Within r2SCAN+rVV10, the reaction O-H* + Hf(OtBu)4 → O-Hf(OtBu)3* + tBuOH (Hf(OtBu)4 = tetrakis(tert-butoxo)hafnium) at a full inhibitor layer of aniline (bound by aniline + OH* → C6H6N* + H2O; 4.2 per nm²) on amorphous HfO2 with 6.7 OH per nm² (1.19 nm² cell) (remark: a surface atom is drawn up, over an unknown barrier; an unconfirmed saddle; one patch of a glass that a learned potential made) is found to have a reacting H-O distance at the transition state (shorter of two) of 1.20 Å, a longer of the two H-O distances involved in the reaction at the transition state of 1.24 Å, a reacting Hf-O distance at the transition state (shorter of two) of 2.10 Å and a longer of the two Hf-O distances involved in the reaction at the transition state of 2.49 Å.

The reaction O-H* + AlMe2(OiPr) → O-AlMe2* + iPrOH (AlMe2(OiPr) = isopropoxodimethylaluminium) at a full inhibitor layer of acetic acid (bound by AcOH + OH* → C2H3O2* + H2O; 3.4 per nm²) on amorphous SiO2 with 4.1 OH per nm² (1.45 nm² cell) was studied in r2SCAN+rVV10 (remark: one patch of a glass that a learned potential made; the slab has a lower form), where its reacting H-O distance at the transition state (shorter of two) equals 0.99 Å, its longer of the two H-O distances involved in the reaction at the transition state equals 1.70 Å, its reacting Al-O distance at the transition state (shorter of two) equals 1.91 Å and its longer of the two Al-O distances involved in the reaction at the transition state equals 2.54 Å.